Calculated properties

At the r2SCAN level, Pca2₁ Hf0.25Zr0.75O2 with 12.5% Sc on cation sites, compensated by vacancies on 3.12% of O sites (0 GPa, Zr21Hf7Sc4O62 quasirandom supercell, single configuration, single domain, 1-axis on the long axis, 3-axis on the polarization vector as defined from cubic fluorite) (remark: not checked against measurements; functionals disagree widely) shows a piezoelectric strain coefficient d33 of 0.1 pm/V and a thin-film piezoelectric coefficient d33,f along c, substrate-clamped of -0.98 pm/V.

According to HSE06, Sc,H-codoped polar orthorhombic HfO2 (Pca2₁) with Sc on 6.25% of cation sites and H on 3.12% of anion sites (0 GPa, Hf30Sc2O62H2 quasirandom supercell, single configuration, single domain, 1-axis on the long axis, 3-axis on the polarization vector as defined from cubic fluorite) (remark: not checked against measurements) has a piezoelectric strain coefficient d33 of -1.4 pm/V, a piezoelectric strain coefficient d31 of -3.7 pm/V, a piezoelectric strain coefficient d32 of -1.6 pm/V, a piezoelectric strain coefficient d15 of -3.4 pm/V, a piezoelectric strain coefficient d24 of 4.8 pm/V and a thin-film piezoelectric coefficient d33,f along c, substrate-clamped of -2.83 pm/V.

At the r2SCAN+rVV10 level, Na/Y co-substituted wurtzite ZnO with cation-site fractions of 16.7% Na and 16.7% Y (fully relaxed, single Zn32Na8Y8O48 SQS, single domain) (remark: this method missed its lab check; uncertain, as one strain is very soft; functionals disagree widely) shows a piezoelectric strain coefficient d33 of 24.5 pm/V.

At the PBEsol level, Al,H-codoped polar orthorhombic ZrO2 (Pca2₁) with Al on 6.25% of cation sites and H on 3.12% of anion sites (0 GPa, Zr30Al2O62H2 quasirandom supercell, single configuration, single domain, 1-axis on the long axis, 3-axis on the polarization vector as defined from cubic fluorite) (remark: not checked against measurements) shows a piezoelectric strain coefficient d33 of -3.8 pm/V, a piezoelectric strain coefficient d31 of -2.4 pm/V, a piezoelectric strain coefficient d32 of -3.0 pm/V, a piezoelectric strain coefficient d15 of -3.8 pm/V, a piezoelectric strain coefficient d24 of 9.9 pm/V and a thin-film piezoelectric coefficient d33,f along c, substrate-clamped of -5.66 pm/V.

According to r2SCAN+rVV10, polar orthorhombic (Pca21) ZrO2 with Si on 3.12% of the cation sites and Ce on 3.12% of the cation sites (0 GPa, Zr30SiCeO64 quasirandom supercell, single configuration, single domain, 1-axis on the long axis, 3-axis on the polarization vector as defined from cubic fluorite) (remark: not checked against measurements; uncertain, as one strain is very soft) has a piezoelectric strain coefficient d33 of -3.3 pm/V, a piezoelectric strain coefficient d31 of -5.2 pm/V, a piezoelectric strain coefficient d32 of -5.5 pm/V, a piezoelectric strain coefficient d15 of -2.3 pm/V and a piezoelectric strain coefficient d24 of 43.3 pm/V.

At the LDA level, Pca2₁ HfO2 with 6.25% Li on cation sites, compensated by vacancies on 4.69% of O sites (0 GPa, Hf30Li2O61 quasirandom supercell, single configuration, single domain, 1-axis on the long axis, 3-axis on the polarization vector as defined from cubic fluorite) (remark: not checked against measurements; uncertain, as one strain is very soft) shows a piezoelectric strain coefficient d33 of -0.8 pm/V, a piezoelectric strain coefficient d31 of 4.1 pm/V, a piezoelectric strain coefficient d32 of -3.7 pm/V, a piezoelectric strain coefficient d15 of 3.6 pm/V and a piezoelectric strain coefficient d24 of 12.6 pm/V.

At the r2SCAN level, Be/Si co-substituted wurtzite GaN with cation-site fractions of 4.17% Be and 4.17% Si (fully relaxed, single Ga44Be2Si2N48 SQS, single domain) (remark: the same calculation in r2SCAN+rVV10 missed its lab check) shows a piezoelectric strain coefficient d33 of 2.3 pm/V, a piezoelectric strain coefficient d31 of -1.2 pm/V, a piezoelectric strain coefficient d15 of -2.5 pm/V and a thin-film piezoelectric coefficient d33,f along c, substrate-clamped of 1.70 pm/V.